Calculated properties

[ωB97M-V/SMD//B3LYP-D4] hydrolytic cleavage of the aluminum–antimony bond of the AlSb model compound Al(OH)₂(H₂O)-SbH₂ by H2O in an aqueous medium, microsolvated by 3 additional waters, hydrolysis in pure water (remark: this method missed its lab check; includes the metal's uptake of water; the metal may hold too few waters): electronic energy of the intermediate relative to the separated reactants (with the bond broken and no new group other than water on the metal) = -70.9 kJ/mol, Eel(TS2, H transfer) − Eel(separated reactants) = -53.0 kJ/mol